crystal & space group & case & method & remark & result \\
\hline
CHNC* → CH* + CN* on Pt(111) & - & - & harmonic transition-state theory on r2SCAN+rVV10//rev-vdW-DF2 & the same calculation in rev-vdW-DF2 missed its lab check on barriers & 200 °C forward rate constant, log10(k/s⁻¹) 5.0; 300 °C forward rate constant, log10(k/s⁻¹) 6.5; 400 °C forward rate constant, log10(k/s⁻¹) 7.5; log10(k$_{rev}$/s⁻¹) at 300 °C, per site at unit coverages 0.0 \\
In$_{0.5}$Ga$_{0.5}$As(110) (clean surface) & - & surface Ga atom (bonded to 2 As, and to O of the adsorbate; 1.1 Å below the adsorbate-free surface's top heavy atom) beside reacted O3 (split into O2 (on As and Ga) and O (on As and Ga)), coverage 0.69 per nm² & r2SCAN+rVV10 & the alloy is an ordered stand-in; other products may be lower & smallest bond length d(Ga–As) 2.36 angstrom; distance from Ga to its farthest bonded As neighbor 2.37 angstrom; Ga(surface)-O(adsorbate) bond distance 1.90 angstrom \\
reaction N2H4* → 2 NH2* on Ru(10-15) precovered with 1.8 PhEt per nm² & - & 1.69 nm² cell, PhEt: ethylbenzene & optB88-vdW//rev-vdW-DF2 & not checked against measurements & energy change of the surface reaction, each species adsorbed on its own -2.65 eV \\
baddeleyite (ZrO$_2$) & - & defect pair of a N-on-O substitution and a N-on-O substitution, charge +2, at a 3-fold site of O, C1 symmetry, local vibrational mode: the only one, mainly a stretch of N-N & RPBE at r2SCAN's lattice & its lab check passed, but had no case like this; the ground state's spin is unsure & harmonic wavenumber ν̃ 1437 1/cm \\
2H-WSe2 (P63/mmc) with F on 6.25% of the Se sites (2.0×10²¹ cm⁻³) & - & bulk layered crystal, periodic array of neutral dopants, at the undoped r2SCAN+rVV10 lattice, site symmetry m & r2SCAN+rVV10 & not checked against measurements; another form is close in energy, and other methods may prefer it & mean lattice strain Δa/a on cell relaxation -0.354 %; relative change in lattice parameter c on relaxing the cell -0.166 %; relative change in lattice parameter perpendicular to c at zero stress -0.449 %; doping-induced linear strain coefficient β (ε = βN) -1.76 Å³; theoretical strain-induced band-gap shift (dopant lattice strain only) -0.004 eV \\
As dangling bond backed by one each of As, Ga and In, with an S atom added, near the interface of Al$_2$O$_3$ on As-terminated In$_{0.5}$Ga$_{0.5}$As(001) & - & 0.9 Å into the In0.5Ga0.5As from interface 1, the upper As-terminated (001) face of In0.5Ga0.5As against Al2O3 & HISS & one site in one model; the site was built around H, so may be tight; a lower structure may be missing; the passivant also bonds to other atoms; not checked against measurements & passivation reaction energy (negative if exothermic) exchanging atoms with orthorhombic S8 (Fermi level at mid-gap of In0.5Ga0.5As) -1.09 eV; passivation reaction energy (negative if exothermic) from H2S, releasing H2 (Fermi level at mid-gap of In0.5Ga0.5As) -0.60 eV \\
InGaZnO4 (R3m) with I on 2.78% of the O sites (1.4×10²¹ cm⁻³) & - & crystal with Ga and Zn in separate layers, periodic array of neutral dopants, site beside 1 Ga and 3 Zn, at the undoped r2SCAN lattice, no spin-orbit coupling & r2SCAN & the same calculation in HSE06 missed its lab check & Burstein–Moss shift ΔE$_{BM}$ (undoped host, rigid bands, same electron concentration) 1.350 eV; m*$_e$,opt of the undoped host in the RBA at matched carrier density 0.467 m₀; ħω_p (unscreened, undoped host in the RBA, equal electron density) 2.01 eV \\
wet-etch step cleaving the Ge-H bond of GeH$_2$(GeH$_3$)-H (Ge cluster model) with HF$_2$⁻ and NH$_4$⁺ in water & - & 3 further explicit waters, etchant at 1 mol/L, its parts already together, direct path with no adduct & PBE0-D3(BJ)/SMD//B3LYP-D4 & this method missed its lab check; ωB97M-V's barriers for Ge and SiGe are far above those from measured etch rates & activation free energy at 25 °C (largest rise from the reactants or any earlier minimum) 123.6 kJ/mol; log10 of the reaction rate per bond in 1/s from the Eyring equation at 25 °C with the preassociated etchant complex at 1 M -8.9 \\
low-cristobalite SiO$_2$(101) (single-silanol coverage: 4.9 nm⁻²) & - & band of the symmetric N-C stretch of CH3 bonded to N (2 modes per cell) at the reacting site after the step O-H* + HfCp(NMe2)3 → O-Hf(C5H5)(NMe2)2* + HNMe2, 1.6 nm² cell & PBEsol & not checked against measurements; the product may have lower forms; rough, from few k-points & IR intensity per cell summed over both in-plane directions 95 km/mol \\
am-HfO$_2$ with a surface OH concentration of 6.7 per nm² & - & Cl atom (bonded to Ga; accepting an H bond from O; one of 2 alike) of intact adsorbed GaCl3, coverage 0.84 per nm² & r2SCAN+rVV10 & one small patch, and a learned potential made the glass; a bond of the surface opens & bonded Cl–Ga distance 2.18 angstrom; H···A contact length of the accepted hydrogen bond (D = O) 2.14 angstrom; vertical offset Δz from the highest non-H atom of the pre-adsorption surface 0.5 angstrom \\
c-CH(SiCl$_3$)CHCHCHCH adsorbed on HfSi(210) with Si termination (cell axes b < c < a) & - & - & optB88-vdW//rev-vdW-DF2 & the same calculation in rev-vdW-DF2 missed its lab check on binding energies & ΔG$_{ads}$ (harmonic approximation, 200 °C, 10 Pa) 0.09 eV; ΔG$_{ads}$ (harmonic approximation, 300 °C, 10 Pa) 0.36 eV; ΔG$_{ads}$ (harmonic approximation, 400 °C, 10 Pa) 0.63 eV \\
orthorhombic hafnium silicide HfSi$_2$ & Cmcm, No. 63 & - & PBEsol + non-self-consistent spin-orbit coupling on rescaled r2SCAN geometries & not checked against measurements & bulk Sharvin conductance per unit area in the [001] direction at 300 K 0.416 ×10¹⁵ S/m² \\
atomic I adsorbed on Si-terminated tetragonal MoSi2(112) precovered with 3.6 (Cp) per nm² & - & 1.65 nm² cell & optB88-vdW//rev-vdW-DF2 & the same calculation in rev-vdW-DF2 missed its lab check on clean surfaces; the search may have missed a lower arrangement of the layer & E$_{ads}$ (negative if bound) -2.16 eV \\
Ga$_2$O$_3$ in the amorphous phase & - & O atom (neighbours Ga at 1.81 Å (which has 4 O), Ga at 1.86 Å (5 O), Ga at 2.08 Å (4 O); 2.18 Å from the defect) at an O vacancy (charge 0; the missing O was bonded to 3 Ga; nearest metals Ga at 1.4 Å, Ga at 1.7 Å, Ga at 2.3 Å, Ga at 3.0 Å and Ga at 3.6 Å) & r2SCAN ΔSCF & not checked against measurements; a learned potential made the glass & O 1s core-level shift (CLS) from the mean O binding energy in the pristine film -0.32 eV \\
aqueous-phase attack of the HF$_2$⁻ ion that cleaves the Si–N bond of Si(NH$_2$)$_3$-NH$_2$ (a cluster representing silicon nitride) & - & no further explicit waters, etchant at 1 mol/L, an alternative to the lowest path found, associative path & ωB97M-V/C-PCM//B3LYP-D4 & this method missed its lab check; with so few waters the barrier may be far off; ωB97M-V's Si-N barriers are far below those from measured etch rates & activation free energy at 25 °C (largest rise from the reactants or any earlier minimum) 74.0 kJ/mol \\
interstitial Cl in amorphous In-Ga-Zn oxide (In:Ga:Zn = 4:2:3) & - & mean over sites & HSE06 (relaxed in HSE06) & a learned potential made the glass; not checked against measurements; a lower hop is often missed; one hop doesn't show how mobile it is & minimum migration barrier for a single Cl hop in the -1 charge state 1.17 eV \\
two-Al-backed O dangling-bond trap near the amorphous Al$_2$O$_3$/single-layer MoS$_2$ interface & - & 1.2 Å into the amorphous Al2O3 from interface 1 & HSE06+D3(BJ) & one site in one model; a metastable level; the defect moves or rebonds away from this site; includes a wider rearrangement of the stack; not converged with the cell's size; its depth differs with its charge; this method missed its lab check; includes rebonding & 1D configuration coordinate offset ΔQ, charge states +1/0 7.2 amu^½ Å \\
oxygen vacancy in amorphous In–Sn–O (In:Sn = 1:1) & - & 12 sampled sites that can trap electrons, Fermi level at the conduction band minimum & HISS & a learned potential made the glass; not checked against measurements & site fraction with stable q = +2 50 %; site fraction with stable q = 0 50 % \\
BAs (F-43m) with Si on 6.25% of the B sites (2.3×10²¹ cm⁻³) & - & periodic array of neutral dopants, at the undoped r2SCAN lattice & r2SCAN & the same calculation in HSE06 missed its lab check & SOC-induced change in the optical effective mass (undoped host, rigid-band approximation, same electron concentration) 0.0 % \\
(10-10) surface of GaN, capped with one F per top-layer Ga and one H per top-layer N, after removal of 6.1 N per nm² with 3 F put in place of each & - & 0.99 nm² cell & HSE06//r2SCAN+rVV10 & - & vacuum potential energy step change from the unmodified surface, relative to the deep-slab potential 0.35 eV \\
alpha-Al$_2$O$_3$ & R-3c, No. 167 & interstitial Mo atom, charge +2, spin 1, about S6 symmetry & DD-PBE0 on HSE06 geometries & - & total aluminum spin population 0.03 electrons; total molybdenum spin population 1.55 electrons; total oxygen spin population 0.41 electrons \\
interstitial H near the Si(111)/SiO$_2$ interface & - & 0.8 Å into the amorphous SiO2 from interface 2, bonded to 1 O at charge +1, bonded to 1 Si at charge -1, Fermi level at the VBM of Si, against H2 molecules & HISS & one site in one model; its rebonding leaves an atom further out short of a bond; not checked against measurements & E^f (q = 0) 1.38 eV \\
N vacancy with added F near the SiO$_2$/GaN(1-100) interface & - & 0.5 Å into the GaN from interface 1 & HISS & one site in one model; the defect moves or rebonds away from this site; includes a wider rearrangement of the stack; not checked against measurements & energy of reaction for passivation, with the atomic chemical potential fixed by F$_2$ molecules and E$_F$ at the centre of the GaN band gap (negative if energy is released) -3.42 eV; ΔE$_{pass}$ for HF → 1/2 H$_2$ passivation (exothermic < 0), E$_F$ at midgap of GaN -0.38 eV \\
Au & Fm-3m & interstitial B at the 1/2⟨110⟩ 60° dislocation, Burgers vector 1/2⟨110⟩, line along ⟨110⟩, glide plane (111), one defect per 8.7 Å of line & PBEsol & - & B nearest-neighbour distance in bulk 2.15 angstrom; net charge on the boron atom from Löwdin population analysis, in the bulk -1.17 e \\
Mo3Si & Pm-3n & Ni on Si's site, rich limits set by the pure elements or spontaneous vacancies, ignoring other compounds & optB86b-vdW on r2SCAN geometries & not checked against measurements & solution energy of Ni under Mo-rich conditions, relative to bulk Ni -0.17 eV; solution energy of Ni under Si-rich conditions, relative to bulk Ni 1.05 eV \\
zinc-blende GaAs & F-43m & Ga on As's site next to a vacancy of As, charge +2, spin 1/2, about Cs symmetry, nucleus: As with 4 Ga at 2.43 to 2.46 Å, 4.02 Å from the atom with the most spin, mean of 2 alike & HSE06 & probably depends on the cell's size; the isotropic part lacks core polarization; in a test radical the isotropic part was over 25% off the all-electron value & isotropic part of the ⁷⁵As hyperfine interaction 4.42 MHz; ⁷⁵As anisotropic HFCC (A∥ − A$_{iso}$)/2 9.35 MHz \\
the reaction Si(CH3)2(OC(CH3)(CHC(CH3)(O)))* → acac* + Si(CH3)2* on Cu(111) & - & acac: acetylacetonate & harmonic transition-state theory on r2SCAN+rVV10//rev-vdW-DF2 & the same calculation in rev-vdW-DF2 missed its lab check on barriers; no saddle was found on the path & 200 °C forward rate constant, log10(k/s⁻¹) 7.3; 300 °C forward rate constant, log10(k/s⁻¹) 8.6; 400 °C forward rate constant, log10(k/s⁻¹) 9.5; log10(k$_{rev}$/s⁻¹) at 300 °C, per site at unit coverages 12.3 \\
MoP & P-6m2 & In migration by the interstitial mechanism & optB86b-vdW on r2SCAN geometries & not checked against measurements & in-plane migration barrier, (001) plane 2.21 eV; E$_m$ (3D) 2.73 eV; solution energy at the highest saddle point, relative to bulk In 9.86 eV; true interstitial energy above the ground-state configuration on a host lattice site 2.11 eV; migration barrier for purely interstitial diffusion, without occupying a host lattice site 0.61 eV \\
amorphous InGaZnO4 & - & O atom (bonded to 2 Ga and 1 Zn; 2.92 Å from the defect) at an O vacancy (charge +2; the missing O was bonded to 4 Zn; nearest metals Zn at 2.3 Å, Zn at 2.4 Å, Zn at 2.4 Å, Zn at 3.3 Å and Zn at 3.4 Å) & HSE06 on r2SCAN geometries & such values missed their lab check; a learned potential made the glass & electric quadrupole coupling constant C_Q of the O-17 nucleus 5.19 MHz \\
cleavage of the Sc–N bond by HCl in water for the Sc(OH)F(H$_2$O)-NHSc(OH)$_2$(H$_2$O) cluster model of ScN & - & 3 further explicit waters, etchant at 1 mol/L, its parts already together, a path on which the metal first binds the new group & ωB97M-V/C-PCM//B3LYP-D4 & this method missed its lab check; the metal has fewer neighbors than in many solids, so may react far more easily than its film; the metal may hold too few waters; ωB97M-V's barriers on metals are below measured ones; forms with a further bridge, which can be much lower, were left out & activation free energy at 25 °C (largest rise from the reactants or any earlier minimum) 54.6 kJ/mol; log10 of the reaction rate per bond in 1/s from the Eyring equation at 25 °C with the preassociated etchant complex at 1 M 3.2 \\
hexagonal Os & P6$_3$/mmc, No. 194 & free-standing (0001) nanofilm (thickness 0.65 nm), 3 atomic layers, with 7.7 H atoms/nm² adsorbed in an ordered layer on the top face, 300 K, current along [11-20] & PBEsol on rescaled r2SCAN geometries & not checked against measurements & ballistic conductance normalised to width 10.4 G₀/nm; area-normalized ballistic conductance 1.25 ×10¹⁵ S/m²; Sharvin conductance per unit area relative to the bulk value 1.05; σ/σ$_{bulk}$ in the constant relaxation time approximation with τ = τ$_{bulk}$ 0.775; fraction of the adsorbate-free film's ballistic conductance along the same lattice direction 0.827 \\
Pt on Si's site near the interface of pseudomorphic Si0.75Ge0.25 on Si(001) & - & 1.9 Å into the Si from interface 1, at a site bonded to 4 Si & HSE06 & one site in one model & total spin magnetic moment (q = -1) 1 μB; nearest-neighbour distance of the Pt atom (Pt–Si), q = -1 2.309 angstrom; IAO partial charge on Pt (charge state -1) 0.26 e; maximum on-site spin moment from Hirshfeld partitioning, on Pt, charge state -1 0.23 μB \\